Simulation summary

Formula & Case & Functional & Remark & d(Rh–C) at the transition state for the bond being cleaved [angstrom] & Transition-state imaginary-mode wavenumber with immobile slab atoms, sign dropped [cm^-1] & Q_ads^TS (Bader, net) [e] & ZPVE correction to the forward barrier height [eV] \\
\hline
the reaction Rh(chd)* → Rh* + chd* on Rh(100) & chd: 1,3-cyclohexadiene & rev-vdW-DF2 & the barrier may be far too high, as the path may not begin at the reactant's lowest pose; DFT didn't follow the whole path & 2.19 & 90 & -0.02 & -0.12 \\